DFT results

formula	space group	case	functional	remark	result
Rb2PBr5	I4mm	(100) surface, 15.4 Å film	DFT-r2SCAN	-	calculated E$_{g}$ 2.7 eV
Sc$_{4}$Os$_{7}$Ge$_{6}$ (scandium osmium germanide)	Im$\bar{3}$m, cubic	V$_\text{Os}^{0}$ center (6-fold site), calculated in a cell of 34 atoms	DFT-r2SCAN	-	mean radial shift ⟨Δr⟩ of the defect's first neighbours (negative if inward) 0.061 Å; maximum displacement of a host atom from its unrelaxed position 0.071 Å
(110)-oriented NiO$_{4}$Te surface	Imma, orthorhombic	t$_{film}$ = 8.5 Å	HISS	not the ground state	calculated E$_{g}$ 2.2 eV
Ta$_{5}$MoN$_{6}$ (tantalum molybdenum nitride)	P31m, trigonal	As$_\text{N}$ center (next to 5 Ta), 1 in every 18 substituted	SOGGA	-	mean density of states in a window of roughly ±0.4 eV centred on E$_{F}$ 0.325 states/eV per atom
ordered Si$_{0.5}$Ge$_{0.1}$Sn$_{0.4}$	C2, monoclinic	Pb$_\text{Si}$ center (site 5 of 5), 1 in every 15 substituted	GW (G0W0@r2SCAN)	-	calculated largest eigenvalue gap in the neighborhood of the Fermi level 0.480 eV; calculated ε(lowest unoccupied) − ε(highest occupied) 0.480 eV
LaYBiTe (lanthanum yttrium bismuth telluride)	R3m, rhombohedral	(11$\bar{2}$0) slab, t$_{film}$ = 9.0 Å	SCAN+rVV10	-	vacuum work function 3.3 eV
S$_{2}$TaTe$_{2}$W	P$\bar{6}$m2, hexagonal	Bi$_\text{Te}$ center, 1 in every 8 substituted	r2SCAN+D3(BJ)	-	a 3.394 Å; c-axis length 13.22 Å; mean dopant-site bond length (CN = 3) 2.912 Å; lattice volume change on a per-atom basis -0.676 %
ordered CdS$_{0.25}$Te$_{0.75}$	Pmm2, orthorhombic	-	DFT-HSE06	-	calculated largest eigenvalue gap in the neighborhood of the Fermi level 1.354 eV; calculated ε(lowest unoccupied) − ε(highest occupied) 1.354 eV
Y$_{2}$ScIn$_{3}$Se$_{6}$ (yttrium scandium indium selenide)	C2/m, monoclinic	(010) slab, t$_{film}$ = 6.0 Å	DFT-HSE06	-	electron affinity χ 3.1 eV
CoPSe	Pbca, orthorhombic	-	HSE12	-	calculated E$_{g}$ 1.8 eV
Ta$_{3}$V$_{4}$Sn intermetallic	P4/mmm, tetragonal	Vac$_\text{Ta}^{0}$ center (site 3 of 3), calculated in a cell of 32 atoms	r2SCAN+D3(BJ)+SOC	-	mean density of states in a window of roughly ±0.4 eV centred on E$_{F}$ 1.092 states/eV per atom
MgCu$_{8}$In$_{3}$ intermetallic	P3m1, trigonal	-	DFT-PBEsol	-	mean density of states in a window of roughly ±0.4 eV centred on E$_{F}$ 0.267 states/eV per atom
Hf2S	P63/mmc	Re substituting for Hf, 1 in 16	DFT-HSE06	-	substitution energy E$_{sub}$ 2.1 eV
Ti$_{3}$InO (titanium indium oxide)	Cmcm, orthorhombic	V$_\text{In}^{0}$ center, 30-atom cell, μ$_{i}$ = μ$_{i}$(pure element)	DFT-PBEsol	-	E$_{f}$ 2.5 eV
Mn2Ir2Ni5	C2/m	-	LAK	-	mean density of states in a window of roughly ±0.4 eV centred on E$_{F}$ 0.792 states/eV per atom; DOS spin polarization near E$_{F}$ -35.80 %; highest spin moment of any atom 3.718 μB
La4ZnCd2HgSi4	C2	-	PET-MAD-S 1.6 (machine-learned potential)	-	cell volume per atom 24 Å3/atom